PBE+D3(BJ) run on monoclinic SnPtSSe3 (Pm) finished: volume = 21.8 Å³/atom
HSE06@PBE run on 4H-zinc monosulfide, (10-10) slab, 13.3 Å film finished: electron affinity = 3.68 eV; vs experimental value: ZnS (phase not stated): electron affinity = 3.82 eV (300 K)